At the SevenNet-0 (machine-learned potential) level, BaIrRhO<sub>6</sub> (space group P312) (+0.5% uniaxial strain along [0001]) shows a lowest zone-center optical phonon frequency (negative if imaginary) of 80.85 cm-1.
At the MACE-MPA-0+D3(BJ) (machine-learned potential) level, Be<sub>2</sub>Zn<sub>3</sub>S<sub>4</sub>Se (space group I-4m2) shows a second-order elastic constant C<sub>44</sub> of 54.49 GPa, a polycrystalline Poisson's ratio ν (Hill average) of 0.301, a polycrystalline longitudinal elastic wave velocity v<sub>l</sub> of 5.819 km s⁻¹, a shear sound speed (polycrystalline) of 3.104 km s⁻¹ and a Debye characteristic temperature from elastic data of 394.9 K.